Formula & Space group & Theory & m$_e$* [m0] \\
\hline
Cr1 K3 S3 & C2/m & r2SCAN+rVV10 & 7.00 \\
Au1 Br4 Na1 & P2$_1$/c & r2SCAN+rVV10 & 0.94 \\
TlCuHfSeS2 & Cmcm & r2SCAN & 0.72 \\
Ca1 Cl3 H4 N1 & Pmc2$_1$ & r2SCAN & 0.46 \\
S1 Se1 Sn1 & Pmn2$_1$ & r2SCAN+rVV10 & 0.36 \\
(C$_6$H$_8$N$_4$)I$_2$ & C2/m & r2SCAN+rVV10 & 2.40 \\
Np1 Rb2 S6 Tb2 & C2/m & r2SCAN+rVV10 & 5.60 \\
FeH$_3$C$_4$PO$_4$ & Cc & r2SCAN+rVV10 & 6.30 \\